| Crystal | Space group | Case | Method | Remark | Result | expt. |
|---|---|---|---|---|---|---|
| InCo2Sb | #187 | - | SevenNet-0 (machine-learned potential) | doubtful: it relaxed to a cell whose proportions differ from the given one's by over 8% | frequency of the lowest Γ-point optical mode (negative values denote imaginary frequencies) 110.5 cm-1 | - |
| AgCdInSb2 | #36 | - | PET-MAD-S 1.6 (machine-learned potential) | doubtful: it relaxed to a cell whose proportions differ from the given one's by over 8% | frequency of the lowest Γ-point optical mode (negative values denote imaginary frequencies) 20.70 cm-1 | - |
| MgZnO2 | P-4m2 | -0.75% biaxial strain in the (001) plane | PBE | - | frequency of the lowest Γ-point optical mode (negative values denote imaginary frequencies) 177.4 cm-1; orientationally averaged electronic relative permittivity ε_r,∞ 3.761 | - |
| ferroelectric CsH2PO4 | - | (001) biaxial strain, ε = -1.6% | r²SCAN | - | frequency of the lowest Γ-point optical mode (negative values denote imaginary frequencies) 44.70 cm-1; orientationally averaged electronic relative permittivity ε_r,∞ 2.341; polarization-averaged long-wavelength refractive index 1.530 | unstrained CsH2PO4 (P21/m): refractive index = 1.508 (at 589 nm, least principal value, optical microscopy) |
| FeBi2SnO6 | #8 | - | SevenNet-0 (machine-learned potential) | not the ground state | frequency of the lowest Γ-point optical mode (negative values denote imaginary frequencies) -64.98 cm-1 | - |
| La2O2Se | #164 | -3% (0001) biaxial strain, out-of-plane dimension fixed | PBE | - | frequency of the lowest Γ-point optical mode (negative values denote imaginary frequencies) 105.2 cm-1 | - |
| NaHF2 | R-3m | -1.2% uniaxial strain along [0001] | PBEsol | - | frequency of the lowest Γ-point optical mode (negative values denote imaginary frequencies) 153.8 cm-1; orientationally averaged electronic relative permittivity ε_r,∞ 1.724 | - |
| HfGeSi2O8 | #35 | - | MACE-MPA-0 (machine-learned potential) | - | frequency of the lowest Γ-point optical mode (negative values denote imaginary frequencies) 112.6 cm-1 | - |
| ordered Si0.5Ge0.5 | #40 | [001], [010] shear strain component = +3% | LDA | - | frequency of the lowest Γ-point optical mode (negative values denote imaginary frequencies) 70.85 cm-1 | - |
| SrBi2 | #63 | - | BLYP | - | frequency of the lowest Γ-point optical mode (negative values denote imaginary frequencies) -45.40 cm-1 | - |
| Ni3Ru | #166 | - | PET-OMat-S (machine-learned potential) | - | frequency of the lowest Γ-point optical mode (negative values denote imaginary frequencies) 100.1 cm-1 | - |
| CoAg2Al | P3m1 | - | PET-OMat-S (machine-learned potential) | - | frequency of the lowest Γ-point optical mode (negative values denote imaginary frequencies) 55.18 cm-1 | - |
| GaAs | - | [110], [001] shear strain component = +3% | MACE-MPA-0 (machine-learned potential) | - | frequency of the lowest Γ-point optical mode (negative values denote imaginary frequencies) 245.2 cm-1 | - |
| AuCo4Al5 | Cm | - | PET-OMat-S (machine-learned potential) | - | frequency of the lowest Γ-point optical mode (negative values denote imaginary frequencies) 91.99 cm-1 | - |
| PtCu5 | #12 | - | EAM (force field) | - | frequency of the lowest Γ-point optical mode (negative values denote imaginary frequencies) 74.40 cm-1 | - |
| Ca3ZnO4 | #221 | - | MACE-MPA-0+D3(BJ) (machine-learned potential) | - | frequency of the lowest Γ-point optical mode (negative values denote imaginary frequencies) -116.0 cm-1 | - |
| Hg3STe2 | #156 | uniaxially strained by +0.75% along [0001] | PET-OMAD-S (machine-learned potential) | - | frequency of the lowest Γ-point optical mode (negative values denote imaginary frequencies) 14.22 cm-1 | - |
| Ba2Au3Sc3O8 | #155 | - | MACE-MPA-0 (machine-learned potential) | - | frequency of the lowest Γ-point optical mode (negative values denote imaginary frequencies) -240.7 cm-1 | - |
| MnFeCoNi9 | #38 | - | PET-OMat-S (machine-learned potential) | - | frequency of the lowest Γ-point optical mode (negative values denote imaginary frequencies) 105.9 cm-1 | - |
| CdZnS2 | P-4m2 | - | PBEsol | - | frequency of the lowest Γ-point optical mode (negative values denote imaginary frequencies) 67.22 cm-1; polarization-averaged long-wavelength refractive index 2.515 | - |
| Cd3Be3SSe5 | #156 | - | MACE-MPA-0+D3(BJ) (machine-learned potential) | - | frequency of the lowest Γ-point optical mode (negative values denote imaginary frequencies) 15.44 cm-1 | - |
| GaBP2 | P3m1 | +2% uniaxial strain along [0001], other dimensions held | PBE | - | frequency of the lowest Γ-point optical mode (negative values denote imaginary frequencies) 125.5 cm-1 | - |
| ordered Mg0.5Cd0.5Te | #160 | +1.5% (0001) biaxial strain, out-of-plane dimension fixed | PBEsol | - | frequency of the lowest Γ-point optical mode (negative values denote imaginary frequencies) 33.83 cm-1 | - |
| orthorhombic TiPd martensite | - | uniaxially strained by +1.5% along [010] | PBE | - | frequency of the lowest Γ-point optical mode (negative values denote imaginary frequencies) 75.07 cm-1 | - |